Within r2SCAN shifted to the HSE06 gap, Na2Sc2TeS6 (C2/m, No. 12) is found to have a direct optical absorption onset E_onset at 1 μm⁻¹ of 2.83 eV, a calculated absorption threshold measured from the band-gap energy of 0.04 eV, a direct optical absorption onset E_onset at 10 μm⁻¹ of 2.91 eV, a direct absorption coefficient at 589 nm of 0.00 per μm and a limiting efficiency of a 0.5-micrometre-thick solar cell based on the direct absorption spectrum of 6.6 %.